Calculations on a surface Ti atom (bonded to 6 O; 1.5 Å below the adsorbate-free surface's top heavy atom; one of 2 alike) beside intact adsorbed HfBr4 on hydroxyl-covered anatase TiO2(001) with a terminal OH density of 4.7 × 10¹⁴ cm⁻² (adsorbed at an areal density of 0.78/nm²) with PBEsol ΔSCF on r2SCAN+rVV10 geometries (remark: its lab check passed, but had no case like this; the real surface's full reconstruction is left out; its calibration, in a metal, may not carry over; less sure, as electrons probably drifted into a level that the hole pulls down; less sure for a transition metal in a compound) yield a Ti 2p3/2 binding energy (referenced to the vacuum level of the adsorbate-free surface, calibrated to one measured line) of 462.68 eV. With RPBE ΔSCF on r2SCAN+rVV10 geometries, we obtain for a surface Ti atom (bonded to 3 N, and to 2 Cl of the adsorbate; 1.0 Å above the adsorbate-free surface's top heavy atom) beside reacted Cl2 (split into 2 × Cl (on Ti)) on TiN(111), with a full layer of NH in the places of the next N (coverage 1.08 per nm²) (remark: its lab check passed, but had no case like this; an idealized termination; its calibration, in a metal, may not carry over; other products may be lower) a Ti 2p3/2 binding energy (referenced to the Fermi level, calibrated to one measured line) of 455.73 eV.